HSE06 ΔSCF on r²SCAN+rVV10 geometries predicts that a surface Al atom (bonded to 4 O, and to N of the adsorbate; 1.7 Å below the adsorbate-free surface's top heavy atom) beside intact adsorbed ZrCp(NMe2)3 on non-crystalline Al₂O₃ carrying 7.2 OH per nm² of surface (coverage 0.45 per nm²) (remark: its lab check passed, but had no case like this; one small patch, and a learned potential made the glass; the surface is metastable, as it has a lower form; at best metastable, as a reacted form is lower; a bond of the surface opens) has an Al 2p3/2 core-level shift with respect to the substrate line of 0.31 eV.
r²SCAN ΔSCF on r²SCAN+rVV10 geometries predicts that a surface Al atom (bonded to 3 N, and to Cl of the adsorbate; 1.7 Å below the adsorbate-free surface's top heavy atom) beside intact adsorbed HCl on (0001) surface of AlN with three fluorine atoms for every four outermost aluminum atoms (coverage 1.00 per nm²) (remark: its lab check passed, but had no case like this; the slab has an unscreened polarization field; the slab's own field lowers the top's lines by roughly 0.55 eV against the substrate's; at best metastable, as a reacted form is lower; a bond of the surface opens) has an Al 2p3/2 core-level shift with respect to the substrate line of 0.44 eV and an Al 2p3/2 BE shift from the substrate line (initial-state part only) of 0.29 eV.
HSE06 ΔSCF on r²SCAN+rVV10 geometries predicts that an Al atom (bonded to 3 Cl, and to O of the surface) of intact adsorbed AlCl3 on α-quartz SiO₂(101̄0) with 7.6 vicinal silanols per nm² (coverage 0.76 per nm²) (remark: not checked against measurements) has an aluminum 2p3/2 core-electron binding energy shift (ΔCEBE) from Al bonded to 3 Cl in gaseous AlCl₃ of -1.66 eV.